First-principles data

Formula, Symmetry, Functional, Result
Fe1 Ta1 Te3, "P21/m, #11", r²SCAN+rVV10, "E(trial's own order) − E(lowest order found, collinear or not) 4.4 meV per magnetic atom; energy gain of noncollinear order at fixed geometry 0.0 meV per magnetic atom; energy lowering from the most stable collinear to a non-collinear spin structure 4.4 meV per magnetic atom; ΔE = E(FM) − E(lowest order, noncollinear included) 96 meV per magnetic atom"
Cr3 Fe1 Mn2 O8, "R-3m, #166", r²SCAN+U, "E(trial's own order) − E(lowest order found, collinear or not) 0.0 meV per magnetic atom; energy gain of noncollinear order at fixed geometry 0.0 meV per magnetic atom; energy lowering from the most stable collinear to a non-collinear spin structure 0.0 meV per magnetic atom; stabilisation energy of non-coplanar magnetic order with respect to the lowest-energy planar or collinear order 0.0 meV per magnetic atom; ΔE = E(FM) − E(lowest order, noncollinear included) 66 meV per magnetic atom; net magnetization μ₀M with unconstrained spin directions 0.00 T"
K3FeO3, C2/m, r²SCAN+U, "E(trial's own order) − E(lowest order found, collinear or not) 0.0 meV per magnetic atom; energy gain of noncollinear order at fixed geometry 0.0 meV per magnetic atom; energy lowering from the most stable collinear to a non-collinear spin structure 0.0 meV per magnetic atom; stabilisation energy of non-coplanar magnetic order with respect to the lowest-energy planar or collinear order 0.0 meV per magnetic atom; ΔE = E(FM) − E(lowest order, noncollinear included) 51 meV per magnetic atom; net magnetization μ₀M with unconstrained spin directions 0.00 T"
bixbyite-type Fe2O3, -, r²SCAN+U, "E(trial's own order) − E(lowest order found, collinear or not) 0.0 meV per magnetic atom; energy gain of noncollinear order at fixed geometry 4.2 meV per magnetic atom; energy lowering from the most stable collinear to a non-collinear spin structure 0.0 meV per magnetic atom; stabilisation energy of non-coplanar magnetic order with respect to the lowest-energy planar or collinear order 0.0 meV per magnetic atom; ΔE = E(FM) − E(lowest order, noncollinear included) 126 meV per magnetic atom; net magnetization μ₀M with unconstrained spin directions 0.00 T"
perovskite YRuO3, -, r²SCAN, "E(trial's own order) − E(lowest order found, collinear or not) 0.0 meV per magnetic atom; energy gain of noncollinear order at fixed geometry 0.0 meV per magnetic atom; energy lowering from the most stable collinear to a non-collinear spin structure 0.0 meV per magnetic atom; stabilisation energy of non-coplanar magnetic order with respect to the lowest-energy planar or collinear order 0.0 meV per magnetic atom; ΔE = E(FM) − E(lowest order, noncollinear included) 9 meV per magnetic atom; net magnetization μ₀M with unconstrained spin directions 0.00 T"